Computed values

Q: What does r2SCAN + spin-orbit coupling give for holes in orthorhombic Mg$_2$WO$_5$ in Cmcm, orthorhombic?
A: The thermopower S with 1e+18 carriers/cm³ at 600 K is 701 μV/K, the thermopower S with 1e+19 carriers/cm³ at 600 K is 503 μV/K, the thermopower S with 1e+20 carriers/cm³ at 600 K is 309 μV/K and the thermopower S with 1e+21 carriers/cm³ at 600 K is 139 μV/K.

Q: What does r2SCAN + spin-orbit coupling give for electron carriers in monoclinic CdV$_2$O$_6$ in C2/m, monoclinic?
A: The thermopower S with 1e+18 carriers/cm³ at 600 K is -810 μV/K, the thermopower S with 1e+19 carriers/cm³ at 600 K is -611 μV/K, the thermopower S with 1e+20 carriers/cm³ at 600 K is -413 μV/K and the thermopower S with 1e+21 carriers/cm³ at 600 K is -217 μV/K.

Q: What does HSE06 + spin-orbit coupling give for holes in K2ZnBr4 in P21/m?
A: The thermopower S with 1e+18 carriers/cm³ at 600 K is 684 μV/K, the thermopower S with 1e+19 carriers/cm³ at 600 K is 486 μV/K, the thermopower S with 1e+20 carriers/cm³ at 600 K is 291 μV/K and the thermopower S with 1e+21 carriers/cm³ at 600 K is 117 μV/K.

Task: estimate the HSE06 + spin-orbit coupling result for holes in trisodium hexachlororhodate (Na3RhCl6) in No. 163 (remark: The holes are so heavy that they may hop rather than move in bands, which the calculation assumes).
Answer: thermopower S with 1e+18 carriers/cm³ at 600 K 805 μV/K, thermopower S with 1e+19 carriers/cm³ at 600 K 606 μV/K, thermopower S with 1e+20 carriers/cm³ at 600 K 408 μV/K and thermopower S with 1e+21 carriers/cm³ at 600 K 206 μV/K

Task: estimate the HSE06 + spin-orbit coupling result for holes in orthorhombic NH$_4$BePO$_4$ in Pna2$_1$, orthorhombic.
Answer: thermopower S with 1e+18 carriers/cm³ at 600 K 763 μV/K, thermopower S with 1e+19 carriers/cm³ at 600 K 565 μV/K, thermopower S with 1e+20 carriers/cm³ at 600 K 367 μV/K and thermopower S with 1e+21 carriers/cm³ at 600 K 174 μV/K

Q: What does HSE06 + spin-orbit coupling give for holes in orthorhombic KCdF$_3$?
A: The thermopower S with 1e+18 carriers/cm³ at 600 K is 770 μV/K, the thermopower S with 1e+19 carriers/cm³ at 600 K is 571 μV/K, the thermopower S with 1e+20 carriers/cm³ at 600 K is 373 μV/K and the thermopower S with 1e+21 carriers/cm³ at 600 K is 174 μV/K.

Task: estimate the HSE06 + spin-orbit coupling result for holes in SrAu2SnSe4 in I222.
Answer: thermopower S with 1e+18 carriers/cm³ at 600 K 520 μV/K, thermopower S with 1e+19 carriers/cm³ at 600 K 324 μV/K and thermopower S with 1e+20 carriers/cm³ at 600 K 140 μV/K

Q: What does HSE06 + spin-orbit coupling give for electrons in Zn2Ge3O8 in C2/m?
A: The thermopower S with 1e+18 carriers/cm³ at 600 K is -429 μV/K, the thermopower S with 1e+19 carriers/cm³ at 600 K is -236 μV/K and the thermopower S with 1e+20 carriers/cm³ at 600 K is -83 μV/K.

Task: estimate the HSE06 + spin-orbit coupling result for electron carriers in orthorhombic ordered Mg$_{0.875}$Cd$_{0.0625}$Zn$_{0.0625}$O in Pmmm, orthorhombic.
Answer: thermopower S with 1e+18 carriers/cm³ at 600 K -448 μV/K, thermopower S with 1e+19 carriers/cm³ at 600 K -255 μV/K and thermopower S with 1e+20 carriers/cm³ at 600 K -94 μV/K

Q: What does r2SCAN + spin-orbit coupling give for electrons in BaZrGe2O7 in C2?
A: The thermopower S with 1e+18 carriers/cm³ at 600 K is -498 μV/K, the thermopower S with 1e+19 carriers/cm³ at 600 K is -303 μV/K, the thermopower S with 1e+20 carriers/cm³ at 600 K is -130 μV/K and the thermopower S with 1e+21 carriers/cm³ at 600 K is -60 μV/K.

Task: estimate the HSE06 + spin-orbit coupling result for holes in tetragonal AgCuZnGeTe$_4$ in I-4, tetragonal.
Answer: thermopower S with 1e+18 carriers/cm³ at 600 K -45 μV/K, thermopower S with 1e+19 carriers/cm³ at 600 K 197 μV/K, thermopower S with 1e+20 carriers/cm³ at 600 K 147 μV/K and thermopower S with 1e+21 carriers/cm³ at 600 K 57 μV/K

Q: What does r2SCAN + spin-orbit coupling give for electron carriers in trigonal SrMg$_2$Bi$_2$ in P-3m1, trigonal (remark: The undoped crystal's own electrons and holes change the coefficient by 10 μV/K or more up to 10¹⁸ per cm³ at 600 K and up to 10¹⁹ at 900 K, and the second set's often at heavier doping and lower temperature too. Those values hang on the gap, and on giving electrons and holes the same relaxation time. r2SCAN usually makes a gap too narrow. HSE06 gives these bands a gap of 0.50 eV)?
A: The thermopower S with 1e+18 carriers/cm³ at 600 K is -591 μV/K, the thermopower S with 1e+19 carriers/cm³ at 600 K is -412 μV/K, the thermopower S with 1e+20 carriers/cm³ at 600 K is -223 μV/K and the thermopower S with 1e+21 carriers/cm³ at 600 K is -73 μV/K.

Q: What does r2SCAN + spin-orbit coupling give for electron carriers in orthorhombic BaTa$_2$O$_6$ in Pmma, orthorhombic?
A: The thermopower S with 1e+18 carriers/cm³ at 600 K is -623 μV/K, the thermopower S with 1e+19 carriers/cm³ at 600 K is -425 μV/K, the thermopower S with 1e+20 carriers/cm³ at 600 K is -230 μV/K and the thermopower S with 1e+21 carriers/cm³ at 600 K is -68 μV/K.

Task: estimate the HSE06 + spin-orbit coupling result for electron carriers in ramsdellite TiO$_2$.
Answer: thermopower S with 1e+18 carriers/cm³ at 600 K -779 μV/K, thermopower S with 1e+19 carriers/cm³ at 600 K -581 μV/K, thermopower S with 1e+20 carriers/cm³ at 600 K -383 μV/K and thermopower S with 1e+21 carriers/cm³ at 600 K -194 μV/K

Q: What does HSE06 + spin-orbit coupling give for electron carriers in tetragonal ordered Hg$_{0.5}$Zn$_{0.5}$Te in P-4m2, tetragonal?
A: The thermopower S with 1e+18 carriers/cm³ at 600 K is -242 μV/K and the thermopower S with 1e+19 carriers/cm³ at 600 K is -95 μV/K.

Task: estimate the r2SCAN + spin-orbit coupling result for electron carriers in trigonal Ho$_2$O$_2$(CN$_2$) in P-3m1, trigonal.
Answer: thermopower S with 1e+18 carriers/cm³ at 600 K -554 μV/K, thermopower S with 1e+19 carriers/cm³ at 600 K -357 μV/K, thermopower S with 1e+20 carriers/cm³ at 600 K -176 μV/K and thermopower S with 1e+21 carriers/cm³ at 600 K -82 μV/K

Q: What does r2SCAN + spin-orbit coupling give for holes in the valence band of Ba1 F7 Ta1 in P21/m (remark: The holes are so heavy that they may hop rather than move in bands, which the calculation assumes)?
A: The thermopower S with 1e+18 carriers/cm³ at 600 K is 848 μV/K, the thermopower S with 1e+19 carriers/cm³ at 600 K is 650 μV/K, the thermopower S with 1e+20 carriers/cm³ at 600 K is 452 μV/K and the thermopower S with 1e+21 carriers/cm³ at 600 K is 254 μV/K.

Q: What does r2SCAN + spin-orbit coupling give for holes in tetragonal Hf$_2$RuPdSb$_2$ in I-42d, tetragonal (remark: The undoped crystal's own electrons and holes change the coefficient by 10 μV/K or more up to 10¹⁸ per cm³ at 900 K, and the second set's often at heavier doping and lower temperature too. Those values hang on the gap, and on giving electrons and holes the same relaxation time. HSE06 gives these bands a gap of 1.12 eV)?
A: The thermopower S with 1e+18 carriers/cm³ at 600 K is 671 μV/K, the thermopower S with 1e+19 carriers/cm³ at 600 K is 474 μV/K, the thermopower S with 1e+20 carriers/cm³ at 600 K is 281 μV/K and the thermopower S with 1e+21 carriers/cm³ at 600 K is 126 μV/K.

Q: What does HSE06 + spin-orbit coupling give for electron carriers in monoclinic ordered SnSe$_{0.5}$S$_{1.5}$ in Pm, monoclinic?
A: The thermopower S with 1e+18 carriers/cm³ at 600 K is -639 μV/K, the thermopower S with 1e+19 carriers/cm³ at 600 K is -441 μV/K, the thermopower S with 1e+20 carriers/cm³ at 600 K is -249 μV/K and the thermopower S with 1e+21 carriers/cm³ at 600 K is -88 μV/K.

Task: estimate the r2SCAN + spin-orbit coupling result for holes in cubic Ca$_2$Sn in Fm-3m, cubic (remark: The undoped crystal's own electrons and holes change the coefficient by 10 μV/K or more up to 10¹⁸ per cm³ at 600 K and up to 10²⁰ at 900 K, and the second set's often at heavier doping and lower temperature too. Those values, of which some even have their sign reversed, hang on the gap, and on giving electrons and holes the same relaxation time. r2SCAN usually makes a gap too narrow. HSE06 gives these bands a gap of 0.93 eV).
Answer: thermopower S with 1e+18 carriers/cm³ at 600 K 601 μV/K, thermopower S with 1e+19 carriers/cm³ at 600 K 641 μV/K, thermopower S with 1e+20 carriers/cm³ at 600 K 447 μV/K and thermopower S with 1e+21 carriers/cm³ at 600 K 258 μV/K

Q: What does HSE06 + spin-orbit coupling give for holes in orthorhombic ordered W$_{0.5}$Mo$_{0.5}$O$_3$ in Amm2, orthorhombic?
A: The thermopower S with 1e+18 carriers/cm³ at 600 K is 784 μV/K, the thermopower S with 1e+19 carriers/cm³ at 600 K is 585 μV/K, the thermopower S with 1e+20 carriers/cm³ at 600 K is 387 μV/K and the thermopower S with 1e+21 carriers/cm³ at 600 K is 190 μV/K.

Q: What does r2SCAN + spin-orbit coupling give for electron carriers in inverse spinel MgIn$_2$O$_4$ in Imma, orthorhombic?
A: The thermopower S with 1e+18 carriers/cm³ at 600 K is -404 μV/K, the thermopower S with 1e+19 carriers/cm³ at 600 K is -214 μV/K and the thermopower S with 1e+20 carriers/cm³ at 600 K is -72 μV/K.

Task: estimate the r2SCAN + spin-orbit coupling result for electron carriers in orthorhombic PdS$_2$ (remark: The undoped crystal's own electrons and holes change the coefficient by 10 μV/K or more up to 10¹⁹ per cm³ at 300 K, up to 10²⁰ at 600 K and up to 10²⁰ at 900 K, and the second set's often at heavier doping and lower temperature too. Those values hang on the gap, and on giving electrons and holes the same relaxation time. r2SCAN usually makes a gap too narrow. HSE06 gives these bands a gap of 0.86 eV).
Answer: thermopower S with 1e+18 carriers/cm³ at 600 K -35 μV/K, thermopower S with 1e+19 carriers/cm³ at 600 K -54 μV/K, thermopower S with 1e+20 carriers/cm³ at 600 K -172 μV/K and thermopower S with 1e+21 carriers/cm³ at 600 K -117 μV/K

Task: estimate the r2SCAN + spin-orbit coupling result for holes in monoclinic K$_2$Cd(N$_3$)$_4$ in C2/m, monoclinic.
Answer: thermopower S with 1e+18 carriers/cm³ at 600 K 776 μV/K, thermopower S with 1e+19 carriers/cm³ at 600 K 578 μV/K, thermopower S with 1e+20 carriers/cm³ at 600 K 380 μV/K and thermopower S with 1e+21 carriers/cm³ at 600 K 184 μV/K

Q: What does HSE06 + spin-orbit coupling give for holes in triclinic BaCu$_2$GeSeS$_3$ in P1, triclinic?
A: The thermopower S with 1e+18 carriers/cm³ at 600 K is 526 μV/K, the thermopower S with 1e+19 carriers/cm³ at 600 K is 330 μV/K, the thermopower S with 1e+20 carriers/cm³ at 600 K is 149 μV/K and the thermopower S with 1e+21 carriers/cm³ at 600 K is 41 μV/K.

Task: estimate the HSE06 + spin-orbit coupling result for electron carriers in orthorhombic MgHf$_2$O$_5$ in Cmcm, orthorhombic.
Answer: thermopower S with 1e+18 carriers/cm³ at 600 K -522 μV/K, thermopower S with 1e+19 carriers/cm³ at 600 K -328 μV/K, thermopower S with 1e+20 carriers/cm³ at 600 K -170 μV/K and thermopower S with 1e+21 carriers/cm³ at 600 K -80 μV/K

Task: estimate the r2SCAN + spin-orbit coupling result for electrons in Ba2HoSbO6 in Fm-3m.
Answer: thermopower S with 1e+18 carriers/cm³ at 600 K -473 μV/K, thermopower S with 1e+19 carriers/cm³ at 600 K -279 μV/K, thermopower S with 1e+20 carriers/cm³ at 600 K -126 μV/K and thermopower S with 1e+21 carriers/cm³ at 600 K -71 μV/K

Task: estimate the r2SCAN + spin-orbit coupling result for electron carriers in hexagonal SmCuSn in P6$_3$mc, hexagonal (remark: The undoped crystal's own electrons and holes change the coefficient by 10 μV/K or more up to 10²¹ per cm³ at 300 K, up to 10²¹ at 600 K and up to 10²¹ at 900 K, and the second set's often at heavier doping and lower temperature too. Those values hang on the overlap, and on giving electrons and holes the same relaxation time. r2SCAN can close a real gap. In the DFT code and without spin-orbit coupling, HSE06 gives these bands no gap).
Answer: thermopower S with 1e+18 carriers/cm³ at 600 K -28 μV/K, thermopower S with 1e+19 carriers/cm³ at 600 K -29 μV/K, thermopower S with 1e+20 carriers/cm³ at 600 K -31 μV/K and thermopower S with 1e+21 carriers/cm³ at 600 K -35 μV/K

Q: What does r2SCAN + spin-orbit coupling give for holes in monoclinic Bi$_2$In$_4$S$_9$ in P2$_1$/m, monoclinic?
A: The thermopower S with 1e+18 carriers/cm³ at 600 K is 688 μV/K, the thermopower S with 1e+19 carriers/cm³ at 600 K is 490 μV/K, the thermopower S with 1e+20 carriers/cm³ at 600 K is 294 μV/K and the thermopower S with 1e+21 carriers/cm³ at 600 K is 119 μV/K.

Q: What does r2SCAN + spin-orbit coupling give for electron carriers in orthorhombic IrS$_2$ in Pnma, orthorhombic (remark: The undoped crystal's own electrons and holes change the coefficient by 10 μV/K or more up to 10¹⁹ per cm³ at 600 K and up to 10²⁰ at 900 K, and the second set's often at heavier doping and lower temperature too. Those values, of which some even have their sign reversed, hang on the gap, and on giving electrons and holes the same relaxation time. r2SCAN usually makes a gap too narrow. HSE06 gives these bands a gap of 1.11 eV)?
A: The thermopower S with 1e+18 carriers/cm³ at 600 K is -199 μV/K, the thermopower S with 1e+19 carriers/cm³ at 600 K is -490 μV/K, the thermopower S with 1e+20 carriers/cm³ at 600 K is -313 μV/K and the thermopower S with 1e+21 carriers/cm³ at 600 K is -151 μV/K.

Task: estimate the r2SCAN + spin-orbit coupling result for electron carriers in triclinic Hg$_2$(H$_4$TeO$_6$)(H$_6$TeO$_6$)·2H$_2$O in P-1, triclinic.
Answer: thermopower S with 1e+18 carriers/cm³ at 600 K -669 μV/K, thermopower S with 1e+19 carriers/cm³ at 600 K -471 μV/K, thermopower S with 1e+20 carriers/cm³ at 600 K -274 μV/K and thermopower S with 1e+21 carriers/cm³ at 600 K -88 μV/K

Q: What does HSE06 + spin-orbit coupling give for electron carriers in monoclinic BaSe$_2$O$_5$ in P2$_1$/c, monoclinic?
A: The thermopower S with 1e+18 carriers/cm³ at 600 K is -734 μV/K, the thermopower S with 1e+19 carriers/cm³ at 600 K is -536 μV/K, the thermopower S with 1e+20 carriers/cm³ at 600 K is -338 μV/K and the thermopower S with 1e+21 carriers/cm³ at 600 K is -143 μV/K.